Simulation summary

r2SCAN gives the (110) face of tetragonal spinel lithium zinc niobate (P4₃22, tetragonal) (outermost layer half a plane of Zn, subsurface Li₂O₂) a surface energy per unit area of 0.89 J/m^2.
r2SCAN+rVV10 gives the (101) face of BaMnBiF (P4/nmm, tetragonal) (outermost layer Ba, subsurface MnF) a surface energy per unit area of 0.74 J/m^2.
r2SCAN gives the (010) surface of SmBO3 (P-1) (ending in O over O and SmB) a surface energy per unit area of 0.82 J/m^2.
r2SCAN predicts that the (111) face of cobalt metal (Co) (Fm-3m, cubic) (outermost layer Co, subsurface Co) has a surface energy per unit area of 2.41 J/m^2. In the lab, Co (Fm-3m) shows a mean surface energy of 2.282 J/m² (high temperature, near melting point).
r2SCAN+rVV10 predicts that the (001) face of scandium oxide chloride (ScOCl) (Pmmn, orthorhombic) (outermost layer Cl, subsurface Sc) has a surface energy per unit area of 0.11 J/m^2.
r2SCAN predicts that the (0001) surface of Th3N4 (R-3m) (ending in N over Th) has a surface energy per unit area of 1.10 J/m^2.
r2SCAN gives the (100) surface of LaNiSb (F-43m) (ending in half a plane of Ni over LaSb) a surface energy per unit area of 0.85 J/m^2.
r2SCAN gives the (100) surface of GaCrTaO6 (P42nm) (ending in 3 O over GaCrTa) a surface energy per unit area of 1.02 J/m^2.
r2SCAN gives the (11-26) face of Ni₆ZnAl₈ (R-3, rhombohedral) (outermost layer Ni₆ZnAl₈, subsurface Ni₆ZnAl₈) a surface energy per unit area of 1.98 J/m^2.
r2SCAN+U predicts that the (10-2) face of BaMo₂O₂(P₂O₇)₂ (P2₁/c, monoclinic) (outermost layer O (out of 3 O), subsurface 2 O (out of 3 O) and P) has a surface energy per unit area of 0.58 J/m^2.
r2SCAN+U predicts that the (10-14) face of manganese fluosilicate (MnSiF₆) (R-3, rhombohedral) (outermost layer F, subsurface F and MnSiF₂) has a surface energy per unit area of 0.76 J/m^2.
r2SCAN predicts that the (20-1) face of yttrium oxyorthogermanate (Y₂GeO₅) (C2/c, monoclinic) (outermost layer O, subsurface O) has a surface energy per unit area of 1.04 J/m^2.
r2SCAN gives the (0001) face of Ba₂Sr₆Ca₃ (R-3m, rhombohedral) (outermost layer Sr, subsurface Ba) a surface energy per unit area of 0.35 J/m^2.
r2SCAN+rVV10 gives the (100) surface of BaZn2Sb2 (Pnma) (ending in Ba over Sb) a surface energy per unit area of 0.73 J/m^2.
r2SCAN predicts that the (110) surface of cubic Sr2Si (Fm-3m) (ending in Sr2Si over Sr2Si) has a surface energy per unit area of 0.65 J/m^2.
r2SCAN gives the (103) face of La₂MgO₄ (I4/mmm, tetragonal) (outermost layer half a plane of O, subsurface O and La) a surface energy per unit area of 1.17 J/m^2.
r2SCAN predicts that the (100) face of Ba₅Ag₂ (C2/c, monoclinic) (outermost layer half a plane of Ba, subsurface Ba and Ag) has a surface energy per unit area of 0.40 J/m^2.
r2SCAN gives the (100) surface of ScNbCo2Bi2 (Pmn21) (ending in ScNbCo2Bi2 over ScNbCo2Bi2) a surface energy per unit area of 1.53 J/m^2.
r2SCAN predicts that the (10-1) face of CuRuF₆ (P-1, triclinic) (outermost layer half a plane of F, subsurface 2 F and CuRu) has a surface energy per unit area of 0.32 J/m^2.
r2SCAN gives the (100) face of beta-manganese monoselenide (outermost layer half a plane of Mn, subsurface Se) a surface energy per unit area of 0.69 J/m^2.
r2SCAN gives the (113) face of La₂RhIn₈ (P4/mmm, tetragonal) (outermost layer 2 In, subsurface LaIn) a surface energy per unit area of 0.84 J/m^2.
r2SCAN gives the (100) face of Pt₅ZnP (P4/mmm, tetragonal) (outermost layer half a plane of Pt₂Zn, subsurface Pt₃P) a surface energy per unit area of 1.93 J/m^2.
r2SCAN gives the (112) face of BaSr₂AlO₄F (I4/mcm, tetragonal) (outermost layer half a plane of Ba₂Sr₂O₂, subsurface 2 O) a surface energy per unit area of 1.04 J/m^2.
r2SCAN gives the (010) face of Mn₃As (Cmcm, orthorhombic) (outermost layer Mn, subsurface As) a surface energy per unit area of 0.88 J/m^2.
r2SCAN gives the (010) surface of ScGa3N4 (Cm) (ending in ScGa3N4 over ScGa3N4) a surface energy per unit area of 1.59 J/m^2.
r2SCAN predicts that the (11-20) face of ordered ZnSe₀.₈S₀.₂ (R3m, rhombohedral) (outermost layer Zn₅Se₄S, subsurface Zn₅Se₄S) has a surface energy per unit area of 0.43 J/m^2.
r2SCAN predicts that the (010) face of CaLa₃Au₂ (Pmc2₁, orthorhombic) (outermost layer Ca, subsurface Au) has a surface energy per unit area of 0.72 J/m^2.
r2SCAN+rVV10 predicts that the (110) face of NaCl-type gadolinium monotelluride (outermost layer GdTe, subsurface GdTe) has a surface energy per unit area of 0.96 J/m^2.
r2SCAN predicts that the (11-22) face of CaTiTeO₆ (P312, trigonal) (outermost layer O, subsurface 2 O) has a surface energy per unit area of 1.01 J/m^2.
r2SCAN+U gives the (10-10) surface of MgZnMnF6 (P-31c) (ending in ZnF2 (out of MgZnF4) over MgF2 (out of MgZnF4) and Mn2F4) a surface energy per unit area of 0.79 J/m^2.
r2SCAN predicts that the (110) surface of Mn2FeSi (F-43m) (ending in Mn2FeSi over Mn2FeSi) has a surface energy per unit area of 2.07 J/m^2.
r2SCAN+rVV10 predicts that the (121) face of Ba₃SnO (Imma, orthorhombic) (outermost layer 2 Ba, subsurface Ba₂Sn₂O₂) has a surface energy per unit area of 0.64 J/m^2.